PBEsol run on ZrCuSi2 (P4/nmm), Ta substituting for Zr, 25% Ta finished: density of states N(E) averaged over approximately EF ± 0.4 eV = 0.259 states/eV per atom
LDA run on NbW3Se2S2Te4 (Pm), I substituting for Te (site 2 of 4), 25% I (remark: doubtful: the average over energy may be far from the value at the Fermi level itself, and can even change the other way) finished: density of states N(E) averaged over approximately EF ± 0.4 eV = 0.410 states/eV per atom
rSCAN run on NbMoCN (P3m1), O substituting for C, 25% O finished: density of states N(E) averaged over approximately EF ± 0.4 eV = 0.363 states/eV per atom
PBE run on ordered Ta₀.₅Nb₀.₅Co₂ (F4̄3m, No. 216), substitutional Mn on the Co site, 1 in every 16 substituted finished: density of states N(E) averaged over approximately EF ± 0.4 eV = 1.476 states/eV per atom, DOS spin polarization near EF = -7.67 %, largest single-site spin moment (m_max) = 1.706 μB
PBE+D3(BJ) run on WTaS₃Se (P3m1, No. 156), substitutional As on the Se site, 1 in every 4 substituted (remark: doubtful) finished: density of states N(E) averaged over approximately EF ± 0.4 eV = 0.492 states/eV per atom
r2SCAN run on In₄O₃Te₃ (P1, No. 1), neutral interstitial H, 30-atom supercell finished: density of states N(E) averaged over approximately EF ± 0.4 eV = 0.181 states/eV per atom
optB88-vdW run on NbWS₃Se (P3m1, No. 156), neutral interstitial H, 24-atom supercell finished: density of states N(E) averaged over approximately EF ± 0.4 eV = 0.280 states/eV per atom
LDA run on SnSi4C (P3m1), neutral Sn-on-Si antisite (next to 1 Si and 3 Sn), under -1.6% of biaxial strain in the (0001) plane (on the ordered crystal's own axes), 24-atom cell finished: density of states N(E) averaged over approximately EF ± 0.4 eV = 0.266 states/eV per atom
SCAN run on anti-ThCr2Si2-type La₂BiO₂, neutral interstitial O, 25-atom supercell finished: density of states N(E) averaged over approximately EF ± 0.4 eV = 0.129 states/eV per atom
PBEsol run on TaCr₂ intermetallic (Fd3̄m, No. 227), substitutional Ti on the Ta site, x_Ti = 25% finished: density of states N(E) averaged over approximately EF ± 0.4 eV = 0.820 states/eV per atom
WC run on rock-salt zirconium monocarbide (Fm3̄m, No. 225), substitutional Ta on the Zr site, x_Ta = 12.5% finished: density of states N(E) averaged over approximately EF ± 0.4 eV = 0.182 states/eV per atom
PBE run on NbWTe₄ (niobium tungsten telluride) (P6̄m2, No. 187), neutral Nb vacancy, 24-atom supercell finished: density of states N(E) averaged over approximately EF ± 0.4 eV = 0.336 states/eV per atom
r2SCAN run on AuIn₄ intermetallic (I4/mmm, No. 139) finished: density of states N(E) averaged over approximately EF ± 0.4 eV = 0.397 states/eV per atom
PBEsol run on potassium metal (Im3̄m, No. 229), neutral interstitial K, 32-atom supercell finished: density of states N(E) averaged over approximately EF ± 0.4 eV = 0.771 states/eV per atom
r2SCAN+SOC run on ZrTi₂N₃ (zirconium titanium nitride) (I4/mmm, No. 139), substitutional Pb on the Ti site, 1 in every 10 substituted finished: density of states N(E) averaged over approximately EF ± 0.4 eV = 0.365 states/eV per atom
MS2 run on Zr₂CSn MAX phase finished: density of states N(E) averaged over approximately EF ± 0.4 eV = 0.373 states/eV per atom
PBE run on Ta6C2N (P312), neutral Ta vacancy, 27-atom cell finished: density of states N(E) averaged over approximately EF ± 0.4 eV = 0.413 states/eV per atom
r2SCAN run on Ge₃C (P6̄m2, No. 187), neutral C vacancy, 32-atom supercell finished: density of states N(E) averaged over approximately EF ± 0.4 eV = 0.155 states/eV per atom
PBE run on C15 HfFe₂, substitutional Co on the Fe site, 1 in every 16 substituted finished: density of states N(E) averaged over approximately EF ± 0.4 eV = 0.829 states/eV per atom, DOS spin polarization near EF = -15.11 %, net spin magnetic moment per cell = 25.69 μB, largest single-site spin moment (m_max) = 1.941 μB
r2SCAN+rVV10 run on PbTiSe₃ (lead titanium selenide) (R3m, No. 160), substitutional Nb on the Ti site, x_Nb = 25% finished: density of states N(E) averaged over approximately EF ± 0.4 eV = 0.441 states/eV per atom
PBE+D3(BJ) run on NbWSe₃Te (P3m1, No. 156), substitutional I on the Se site (site 2 of 3), 1 in every 12 substituted (remark: doubtful: the average over energy may be far from the value at the Fermi level itself, and can even change the other way) finished: density of states N(E) averaged over approximately EF ± 0.4 eV = 0.362 states/eV per atom
LDA run on GeSi₄C (Imm2, No. 44), neutral C vacancy, 30-atom supercell finished: density of states N(E) averaged over approximately EF ± 0.4 eV = 0.181 states/eV per atom
optB88-vdW run on rock-salt vanadium monocarbide finished: density of states N(E) averaged over approximately EF ± 0.4 eV = 0.586 states/eV per atom
LDA run on 211 MAX phase Zr₂AlC, substitutional B on the C site, 1 in every 8 substituted finished: density of states N(E) averaged over approximately EF ± 0.4 eV = 0.449 states/eV per atom